DFT results

Q: What does AM05 give for YCd₂BiO₆ (R3)?
A: The computed VBM–CBM gap is 1.18 eV.

Q: What does HISS give for RuCu8 (I4/mmm) (at 12 GPa)?
A: The average volume per atom is 11.3 Å³/atom.

Task: estimate the SCAN result for CaMg2Ag2 (I4/mmm) (-1% biaxial strain in the (100) plane).
Answer: density of electronic states g(E) within roughly 0.2 eV on either side of the Fermi level 0.457 states/eV per atom

Task: estimate the PBEsol result for Hg5S2SeTe2 (C2/m) (on the lattice of Sn5S2SeTe2) (remark: without LO-TO splitting).
Answer: ω_max(Γ) 199 cm-1

Q: What does HSE06 give for Ag₃In (I4/mmm)?
A: The density of electronic states g(E) within roughly 0.2 eV on either side of the Fermi level is 0.255 states/eV per atom and the average vF is 14.57 10⁵ m/s.

Task: estimate the SevenNet-l3i5 (machine-learned potential) result for SrAgO₂ (P4/mmm).
Answer: formation enthalpy -1.46 eV per atom

Q: What does PBEsol give for calcium indate (Cmcm)?
A: The electron effective mass is 0.24 m0.

Task: estimate the r²SCAN+D3(BJ)+SOC result for ZrAuGe2 (P4/nmm).
Answer: density of electronic states g(E) within roughly 0.2 eV on either side of the Fermi level 0.411 states/eV per atom

Q: What does r²SCAN+rVV10 give for CaGeSeO₆ (P312)?
A: The formation enthalpy is -1.80 eV per atom.

Task: estimate the PBEsol result for Ga₄Al₃NP₆ (R3m).
Answer: formation enthalpy -0.43 eV per atom

Task: estimate the HSE06 result for NaLiNb2O4 (P-3m1) (1 + 1 superlattice).
Answer: computed VBM–CBM gap 2.40 eV

Task: estimate the PET-OMat-S (machine-learned potential) result for Si₅Ge₃Sn₂ (R3m).
Answer: elastic constant C44 35.07 GPa, ν (Hill average) 0.236, HV (empirical estimate) 5.963 GPa, aggregate compressional wave velocity VP 5.293 km s⁻¹, S-wave velocity of the polycrystalline material 3.112 km s⁻¹ and ΘD (elastic) 354.8 K